## perovskite SrZrO3 with 2 Gd for Sr and 1 Sr vacancy in 8 formula units, lowest arrangement found, stress-free, space group Pm, pseudocubic axes a ≤ b ≤ c
GGA-PBEsol results
remark: the same calculation in PBEsol on the r2SCAN+rVV10 structure missed its lab check
ε∞,aa: 4.63
ε^∞_bb: 4.66
ε∞ along c: 4.76

## Nb2N (space group P-31m), dissolved Li, rich limits set by the pure elements or spontaneous vacancies, ignoring other compounds
r²SCAN results
remark: this method missed its lab check
Q (V_Nb mechanism, equilibrium, Nb-rich, from the most stable site): 5.78 eV
equilibrium Ea for Nb-vacancy-assisted diffusion from the ground-state site, N-rich: 4.20 eV

## clean NiO(100) slab, etch step CH3F(g) → CH3 (on 1 Ni) + F (on 1 Ni) (CH3F breaking its C-F bond), surface area of 1.38 nm² per cell
r²SCAN+rVV10 results
remark: no Hubbard U
Bader charge of the reacting Ni at the TS: 1.39 e
Bader charge of the reacting O at the TS: -1.22 e
Bader charge of the reacting C at the TS: 0.00 e
Bader charge of the reacting F at the TS: -0.66 e

## zinc-blende GaAs, nitrogen-for-arsenic substitution neighboring a tin-for-gallium substitution, charge state 0, total spin 1/2, approximate point group C3v
DD-PBE0 on HSE06 geometries results
remark: a mean over unlike nuclei or directions
net unpaired spin on all arsenic atoms combined: 0.41 electrons
net unpaired spin on all gallium atoms combined: 0.22 electrons
net unpaired spin on all nitrogen atoms combined: 0.18 electrons
net unpaired spin on all tin atoms combined: 0.18 electrons

## SiO2 (amorphous, surface OH: 4.1 nm⁻²), band of the O-H stretch of hydrogen-bonded OH bonded to Si (the higher in wavenumber of 2 such; one mode per cell) at the reacting site before the step O-H* + SiMe3(OMe) → O-SiMe2(OMe)* + CH4, in-plane cell area of 1.5 nm²
GGA-PBEsol results
remark: such values missed their lab check in r2SCAN+rVV10; one small patch, and a learned potential made the glass
harmonic frequency: 3335 1/cm

## HfO2 (space group Pca21), C on O's site next to C on O's site, charge +4, at a 4-fold site of O, C1 symmetry, local vibrational mode: the highest of 4, shared by the defect's C and C
HSE06 at r²SCAN's lattice results
remark: its lab check passed, but had no case like this
harmonic vibrational frequency: 1533 1/cm

## amorphous Ga2O3, O vacancy holding one H (charge +1)
r²SCAN results
remark: not checked against measurements; a learned potential made the glass; with the core hole its sign may differ; some sites include a lasting rearrangement of the glass
site-to-site 1σ variation in the initial-state O 1s CLS for 24 sites, each an average over O within 4 Å of the defect, relative to the same atoms without the defect: 0.10 eV

## amorphous In-Zn oxide (In:Zn = 1:2), H atom (neighbours Zn at 1.76 Å (which has 4 O), In at 1.86 Å (4 O), In at 2.38 Å (5 O); nearest O at 2.43 and 2.46 Å) at an O vacancy with one H 2.7 Å away (charge 0; as H on metal; the missing O was bonded to 1 In and 3 Zn; the metals nearest to the vacant site are Zn at 1.8 Å, Zn at 1.9 Å, Zn at 1.9 Å, In at 2.6 Å and In at 2.9 Å)
HSE06 on r²SCAN geometries results
remark: not checked against measurements; a learned potential made the glass; it may ionize in a larger cell; this form is never the stable one in HSE06
isotropic part of the ¹H hyperfine tensor: 33.1 MHz
principal value of A(¹H) with the smallest magnitude: 31.4 MHz
intermediate-magnitude principal value of the ¹H hyperfine tensor: 31.5 MHz
principal ¹H hyperfine coupling constant of greatest magnitude: 36.3 MHz

## rutile SnO2, niobium-for-tin substitution neighboring a vacancy on the tin sublattice, charge -2, spin 1/2, about C1 symmetry, nucleus: Sn with 6 O at 2.06 to 2.07 Å, 3.56 Å from the atom with the most spin
HSE results
remark: the isotropic part lacks core polarization
A(¹¹⁹Sn) principal value (smallest in magnitude): 21.0 MHz
principal ¹¹⁹Sn hyperfine coupling constant of intermediate magnitude: 23.0 MHz
largest-magnitude ¹¹⁹Sn A-tensor principal component: 24.2 MHz

## TaSi2 (space group P6222), free-standing 1.09 nm thick (0001) film, 5 atomic layers, 300 K, current along [10-10]
PBEsol + non-self-consistent spin-orbit coupling on rescaled r²SCAN geometries results
remark: not checked against measurements
G_ball/W (ΔEF = -0.2 eV): 6.38 G₀/nm
G_ball/W (ΔEF = -0.1 eV): 6.68 G₀/nm
G_ball/W (ΔEF = +0.1 eV): 8.03 G₀/nm
G_ball/W (ΔEF = +0.2 eV): 7.30 G₀/nm

## V_O near the SiO2/Si0.75Ge0.25(110) interface, Si0.75Ge0.25 strained to Si, within amorphous SiO2 at 5.1 Å from interface 1, bonded neighbors of site: 2 Si, EF − EV(Si0.75Ge0.25) = 0, vs. molecular O2
HISS results
remark: one site in one model; its rebonding leaves an atom further out short of a bond; the defect moves or rebonds away from this site; not converged with the cell's size; not checked against measurements
formation energy of the +2 charge state: 6.83 eV

## WBr5 + BCl3 → WBr4Cl + BBrCl2 (gas-phase ligand exchange)
PW6B95-D3(BJ)//ωB97X-D3(BJ) results
remark: not checked against measurements; strong spin-orbit coupling is left out
ΔH of reaction at 298 K: 13.9 kJ/mol

## zircon-type HfSiO4, nickel-for-hafnium substitution, energetically preferred configuration in each charge state
r²SCAN results
remark: not checked against measurements
(-2/-1) double acceptor level above the valence band: 1.31 eV
pressure coefficient of ε(-1/-2) − EV: 30 meV/GPa
shift per unit pressure of the (-1/-2) trap depth measured from the conduction band edge, EC − ET: -5 meV/GPa

## elementary step CH2OH* → CHOH* + H* at the Al/Ru-terminated (110) surface of RuAl
RPBE//rev-vdW-DF2 results
activation energy (Ea) relative to the adsorbed reactant state: 0.09 eV

## wurtzite GaN (space group P63mc), iron-for-gallium substitution neighboring a native nitrogen interstitial, charge -1, spin 3/2, about Cs symmetry, nucleus: Ga with 4 N at 1.91 to 1.98 Å, 3.24 Å from the atom with the most spin, mean of 2 alike
DD-PBE0 on HSE06 geometries results
remark: the isotropic part lacks core polarization
⁶⁹Ga isotropic hyperfine coupling: 7.65 MHz
⁶⁹Ga anisotropic hyperfine parameter b (A∥ = a + 2b): 0.74 MHz

## MoP (space group P-6m2), interstitial Ta
optB86b-vdW on r²SCAN geometries results
remark: not checked against measurements; it pushes an atom of Mo off its site
Ta defect formation energy (reference: elemental bulk Ta): 6.82 eV

## amorphous multicomponent oxide with In, Ga and Zn cations in a mole ratio of 4:1:1, O atom (bonded to 1 In and 2 Ga; 3.75 Å from the defect) at interstitial H (charge -1; as H on metal; nearest metals Ga at 1.6 Å, Zn at 1.8 Å, In at 2.5 Å, Zn at 2.7 Å and Ga at 3.1 Å)
HSE06 on r²SCAN geometries results
remark: such values missed their lab check; a learned potential made the glass; usually not the lowest form at this charge; includes a lasting rearrangement of the glass
oxygen-17 quadrupolar coupling C_Q: 6.03 MHz

## (V_S + 2F) defect near the interface of amorphous HfO2 with a WS2 monolayer, located in the single layer of WS2, 1.5 Å off interface #1
HISS results
remark: one site in one model; a metastable level in HSE06; includes a wider rearrangement of the stack; the same calculation in HSE06 missed its lab check
defect level (+1/0) above the valence band edge of monolayer WS2: 0.09 eV

## a-Ta2O5 functionalized with OH at 4.7 groups/nm², Cl atom (in Cl3Si; bonded to Si; one of 3 alike) of reacted SiCl4 (split into Cl3Si (on O) and Cl (with no bond to the surface)), surface coverage 0.79 nm⁻²
PBEsol ΔSCF on r²SCAN+rVV10 geometries results
remark: its lab check passed, but had no case like this; one small patch, and a learned potential made the glass; the surface is metastable, as it has a lower form; other products may be lower
Cl 2p3/2 binding energy (referenced to the vacuum level of the adsorbate-free surface, calibrated to one measured line): 204.24 eV

## a shorted capacitor of polar (Pca21) Hf0.5Zr0.5O2 (001) between O-ended IrO2(100) electrodes, 10 cation planes thick, ordered alloy, rutile IrO2 strained to fit the film, abrupt single-domain model, polarization counted from cubic fluorite, planes counted from the interface that the polarization points away from
r²SCAN+rVV10 results
remark: not checked against measurements; the film became distorted at an interface
average cation Bader charge in cation layer 1: 2.65 e
average cation Bader charge in cation layer 2: 2.67 e
average cation Bader charge in cation layer 3: 2.67 e
average cation Bader charge in cation layer 4: 2.67 e
average cation Bader charge in cation layer 5: 2.67 e
average cation Bader charge in cation layer 6: 2.67 e

## In3AlAs4 (space group P-43m), gold-for-indium substitution, alloy with an ordered atomic arrangement
r²SCAN+rVV10 results
gold Bader net charge at a total defect charge of 0: -0.20 e
gold Bader net charge at a total defect charge of -1: -0.23 e
gold Bader net charge at a total defect charge of -2: -0.29 e

## subsurface S_i in NbSi2(10-12) (Si termination), S areal density 1.0 nm⁻², energetically preferred site between 2.15 and 4.3 Å deep
rev-vdW-DF2 results
remark: this method missed its lab check on pure metals; metastable, as a structure with a displaced host atom lies over 1 eV lower
E_abs (S reference: H2S(g) − H2(g), exothermic if < 0): 3.71 eV
energy relative to adsorbed S: 5.93 eV

## bare (0001)-oriented titanium surface, ordered monolayer of the carboxylic acid C11H5F17O2 (R-COOH → RCOO* + ½ H2, R = 1H,1H,2H,2H-perfluorodecyl)
rev-vdW-DF2 results
remark: this kind of calculation missed its lab check; r2SCAN+rVV10's magnetism here may be an artefact; at one density or more, a carboxylate has bent over, and binds through its carbon too; at one density or more, without spin, though the layer may be magnetic
grafting density σ with minimum energy per molecule (σ = 2.25, 2.69 or 3.37): 2.69 molecules/nm²

## zinc-blende GaP (space group F-43m), cadmium-for-gallium substitution neighboring a magnesium-for-gallium substitution, charge -1, spin 1/2, about Cs symmetry, nucleus: P with 4 Ga at 2.35 to 2.37 Å, 3.75 Å from the atom with the most spin, mean of 2 alike
HSE results
local spin population from Voronoi analysis: 0.021 electrons
s contribution to the site's PAW-sphere spin magnetisation: 0.001 electrons
site-projected net spin of p character (PAW sphere): 0.013 electrons

## Ga-site W with added H close to the a-Al2O3/a-InGa3Zn2O8 interface, d_int = 0.6 Å (in a-InGa3Zn2O8, from interface #1)
r²SCAN results
remark: one site in one model; includes a wider rearrangement of the stack; an unsure charge correction; the passivant doesn't stay bonded at the defect; its depth differs with its charge; not checked against measurements
binding energy of H relative to a free H atom (positive if bound), charge state +3 before and after binding: 0.22 eV
binding energy of H relative to a free H atom (positive if bound), Fermi level at the VBM of amorphous InGa3Zn2O8: 4.69 eV
H binding energy with EF at midgap of a-InGa3Zn2O8 (free-atom reference, positive = bound): 3.83 eV
H binding energy with EF at the conduction band edge of a-InGa3Zn2O8 (free-atom reference, positive = bound): 2.98 eV

## clean, dimerized Si0.5Ge0.5(100) with p(2x2) dimer buckling, surface Ge atom (bonded to 3 Si, and to Ga of the adsorbate; 0.3 Å below the adsorbate-free surface's top heavy atom) beside reacted GaMe3 (split into C2H6Ga (on Ge) and CH3 (on Si)), surface coverage 0.82 nm⁻²
r²SCAN ΔSCF on r²SCAN+rVV10 geometries results
remark: its lab check passed, but had no case like this; one random arrangement of the alloy; a 3p hole stands in for the 3d one; other products may be lower
Ge 3d5/2 binding energy (referenced to the vacuum level of the adsorbate-free surface, calibrated to one measured line): 33.81 eV
Ge 3d5/2 core-level shift with respect to the substrate line: -0.10 eV
Ge 3d5/2 CLS in the initial-state approximation, relative to the substrate peak: -0.17 eV
final-state contribution to the Ge 3d5/2 core-level shift relative to the substrate peak: 0.07 eV

## perovskite CaTiO3 with 1 Zn and 2 Ta both substituting for Ti per 8 formula units, stress-free P1 cell, most stable ordering found, pseudocubic frame with a ≤ b ≤ c
r²SCAN+rVV10 results
remark: not checked against measurements; includes local shifts around the defects
site-averaged Ti polar displacement δa: 0.019 Å
mean Ti polar displacement along the b axis: 0.010 Å
mean polar displacement Δ_Ti along c: 0.045 Å

## bismuth cluster (n = 3) on a monolayer MoSe2 support, best structure from the search, no reaction with the substrate
rev-vdW-DF2 results
remark: the same calculation in r2SCAN+rVV10 missed its lab check
energy gain per atom on clustering of isolated adatoms (positive if clustering is favourable): 1.59 eV
energy cost of splitting off one atom as an isolated adatom: 2.21 eV
mean adsorption energy per atom relative to free atoms (positive = exothermic): 2.00 eV

## α-Al2O3 (space group R-3c), carbon-for-aluminum substitution neighboring a magnesium-for-aluminum substitution, charge +1, spin 1/2, about C1 symmetry, nucleus: O with 4 Al at 1.87 to 2.02 Å, 2.49 Å from the atom with the most spin
HSE results
site-projected net spin of p character (PAW sphere): 0.094 electrons

## 4H-SiC, magnesium-for-silicon substitution neighboring a fluorine interstitial, energetically preferred configuration in each charge state
DD-r²SCAN results
remark: not checked against measurements
defect relaxation volume in charge state -1 at EF = E_VBM: 16.0 Å³
relaxation volume for q = -1, EF at the CBM: 15.5 Å³
dE_f/dε_∥ ((001) biaxial strain, tension positive, charge state -1, EF = E_VBM): -303 meV/%
rate of change of the formation energy with uniaxial-stress tensile strain along [100], q = -1, Fermi energy at the valence band edge, lowest value over orientations: -122 meV/%
maximum strain derivative of the defect formation energy over orientations, uniaxial tension along [100], charge state -1, Fermi level at the VBM: -120 meV/%

## product complex of the gas-phase reaction Ru(dmpd)2 + Si(NH2)4 → Ru(dmpd)(NH2) + Si(NH2)3(CH(C(CH2)(CH3))2), singlet; second reactant: a molecular model of an amino group; surface modeled: silicon nitride; dmpd: 2,4-dimethylpentadienyl
PBE0-D3(BJ)//ωB97X-D3(BJ) results
remark: not checked against measurements
relative enthalpy ΔH at 298 K (isolated reactants taken as zero): 137.6 kJ/mol

## Ni atom dissolved interstitially in amorphous Zr2Al2O7, net charge -1, Fermi energy at midgap, cell average over ground-state sites
DD-PBE0 on r²SCAN geometries results
remark: not checked against measurements; a learned potential made the glass; charge or spin leaves the guest in some cells
formation energy with μ_Ni set to the energy of an isolated Ni atom: 0.31 eV